Computed values

Within r2SCAN+rVV10, Sc3AsTe3 (001) (P2_1/m, #11) is found to have a work function of 5.05 eV.
Dy2CO (100) (I4_1/amd, #141) was studied in DFT (r2SCAN), where its work function equals 2.71 eV.
The (20-1) surface of Mn3Au11 (C2/m) was studied in DFT (r2SCAN), where its work function equals 4.72 eV.
Cr2SiB2 (041) (Cmmm, #65) (spin polarization neglected) was studied in DFT (r2SCAN), where its work function equals 4.60 eV.
Within r2SCAN+rVV10, RbHfSe2 (10-11) (P-3m1, #164) is found to have a work function of 2.55 eV.
A (411)-oriented surface of molybdenum (Mo) (Im-3m, #229) was studied in DFT (r2SCAN), where its work function equals 3.80 eV. Experimentally, Mo (bcc, Im-3m) has a work function of 4.3 eV (polycrystal).
The (114) surface of Ni2MnGa (I4/mmm) was studied in DFT (r2SCAN), where its work function equals 4.40 eV.
Within DFT (r2SCAN), Ti4InC2 (025) (Cmcm, #63) is found to have a work function of 3.67 eV.
The (10-10) surface of Th6MnHg2 (P-62m) was studied in DFT (r2SCAN), where its work function equals 3.37 eV.
Within DFT-PBEsol, LiRuIn2 (331) (Fm-3m, #225) is found to have a work function of 4.05 eV.
Within r2SCAN+rVV10, Ag4TeS5 (321) (I4/m, #87) is found to have a work function of 5.50 eV.
MnFeAl4 (110) (P4/mmm, #123) was studied in DFT (r2SCAN), where its work function equals 4.35 eV.
Within r2SCAN+rVV10, K3In4Bi4 (100) (Immm, #71) is found to have a work function of 3.11 eV.
In2Ga (101) (I4/mcm, #140) was studied in r2SCAN+rVV10, where its work function equals 4.12 eV.
Within DFT-PBEsol, the (111) surface of Zr2Ge (I4/mcm) is found to have a work function of 3.79 eV.
Within DFT (r2SCAN), W5Si3-type pentavanadium trisilicide (112) is found to have a work function of 3.97 eV.
Within DFT (r2SCAN), Mg2PtSi2 (10-1) (C2/m, #12) is found to have a work function of 4.05 eV.
TiCo3Ga2 (10-12) (P-3m1, #164) was studied in DFT (r2SCAN), where its work function equals 3.69 eV.
Within DFT (r2SCAN), the (211) surface of Mg2Pd6P (Immm) is found to have a work function of 4.43 eV.
The (130) surface of Hf2ZrIrN (Cmcm) was studied in DFT (r2SCAN), where its work function equals 3.95 eV.
Within DFT (r2SCAN), Ca3Zn (041) (Cmcm, #63) is found to have a work function of 2.77 eV.
A (110)-oriented surface of cobalt distannide (CoSn2) (I4/mcm, #140) was studied in DFT (r2SCAN), where its work function equals 4.62 eV.
Sc3CrC3 (001) (Cmcm, #63) (spin polarization neglected) was studied in DFT-PBEsol, where its work function equals 3.72 eV.
The (110) surface of BaZn3Al2 (Cmcm) was studied in r2SCAN+rVV10, where its work function equals 3.16 eV.